[SevenNet-l3i5 (machine-learned potential)] L12 Ni₃Al: volume per atom = 11 A^3/atom
[MACE-MPA-0 (machine-learned potential)] Na₂MnCoAs₂ (No. 115), +0.8% biaxial strain in the (110) plane: energy difference ΔE with respect to the unstrained lattice = 0.483 meV/atom, avg. in-plane stress (+ = tension) = 0.495 GPa
[HSE06@PBE] NaLiAs₂F₁₂ (No. 166): calculated VBM–CBM gap = 7.3 eV
[DFT (PBE)] HfVN₂ (No. 156): calculated VBM–CBM gap = 0.0 eV